## MoMn₂Ga(1 1 0) [P4/mmm], film 8.4 angstroms in thickness
WC results
remark: doubtful: it includes the strain energy of another functional's geometry
surface energy σ: 2.00 J/m2

## LaCuRhGe₂(1 0 0) [I4̄m2], film 6.3 angstroms in thickness
HSE03 results
remark: doubtful: it includes the strain energy of another functional's geometry
surface energy σ: 1.29 J/m2

## Ni₈Ga₂Sb(0 0 1) [C2/m], film 10.9 angstroms in thickness
HSEsol results
remark: doubtful: it includes the strain energy of another functional's geometry
surface energy σ: 2.19 J/m2

## Pt₂Au₂Cu₃(0 0 1) [P1̄], film 12.3 angstroms in thickness
EAM (force field) results
surface energy σ: 2.62 J/m2

## Ba₂CuO₃(1 0 0) [Immm], film 9.4 angstroms in thickness
MACE-MPA-0 (machine-learned potential) results
surface energy σ: 1.11 J/m2

## La₆P₅S(0 1 0) [C2/m], film 12.6 angstroms in thickness
MACE-MPA-0 (machine-learned potential) results
surface energy σ: 1.29 J/m2

## Ir₂Ni₈Zn(0 0 1) [C2/m], film 10.9 angstroms in thickness
r²SCAN results
surface energy σ: 2.58 J/m2

## CaCu₂Ge(101̄0) [P6₃/mmc], film 3.6 angstroms in thickness
HSE06 results
remark: doubtful: it includes the strain energy of another functional's geometry
surface energy σ: 1.18 J/m2

## BaAg2Al [R-3m], (10-10) surface, 7.9 Å film
HSE06 results
remark: doubtful: it includes the strain energy of another functional's geometry
surface energy σ: 0.82 J/m2

## Sc5S6 [C2/m], (010) surface, 5.4 Å film
vdW-DF3-opt2 results
remark: doubtful: it includes the strain energy of another functional's geometry
surface energy σ: 1.71 J/m2

## SrNi₄In₂(1 0 1) [I4/mcm], film 8.3 angstroms in thickness
mBEEF results
remark: doubtful: it includes the strain energy of another functional's geometry
surface energy σ: 1.06 J/m2

## RhPd5 [Cmmm], (010) surface, 11.6 Å film
r2SCAN+D3(BJ)-ATM results
surface energy σ: 1.97 J/m2

## AuAl(0 0 1) [P4/nmm], film 5.3 angstroms in thickness
LDA results
remark: doubtful: it includes the strain energy of another functional's geometry
surface energy σ: 1.01 J/m2

## Pt₈Ge(1 0 0) [I4/mmm], film 4.1 angstroms in thickness
r²SCAN results
surface energy σ: 2.16 J/m2

## CoPt3 [Pmmm], (110) surface, 8.8 Å film
HSE06 results
remark: doubtful: it includes the strain energy of another functional's geometry
surface energy σ: 1.52 J/m2

## MnAl₃(1 0 0) [P4₂/mnm], film 12.4 angstroms in thickness
PET-OMat-S (machine-learned potential) results
surface energy σ: 1.64 J/m2

## Cs₄BeP₂(101̄0) [R3̄m], film 5.2 angstroms in thickness
HISS+SOC results
remark: doubtful: it includes the strain energy of another functional's geometry
surface energy σ: 0.21 J/m2

## La₂Cu₃Al(101̄0) [P6₃/mmc], film 14.4 angstroms in thickness
HSE06 results
remark: doubtful: it includes the strain energy of another functional's geometry
surface energy σ: 0.95 J/m2

## Y2AuSi2 [P4/mbm], (100) surface, 13.6 Å film
r²SCAN results
surface energy σ: 1.33 J/m2

## NbPdZn₂(1 1 0) [P4/mmm], film 4.1 angstroms in thickness
r²SCAN results
surface energy σ: 1.59 J/m2

## ZrNbN(1 0 0) [P4/nmm], film 4.9 angstroms in thickness
r2SCAN+rVV10 results
surface energy σ: 2.68 J/m2

## Mg₂YAs₂(101̄1) [P3̄m1], film 13.1 angstroms in thickness
HSE06 results
remark: doubtful: it includes the strain energy of another functional's geometry
surface energy σ: 0.63 J/m2

## Zr₃N₂(0001) [R3̄c], film 5.2 angstroms in thickness
optB88-vdW results
remark: doubtful: it includes the strain energy of another functional's geometry
surface energy σ: 2.62 J/m2

## Ta₆RhPt₅(0 0 1) [Immm], film 11.8 angstroms in thickness
PET-OMat-S (machine-learned potential) results
surface energy σ: 2.45 J/m2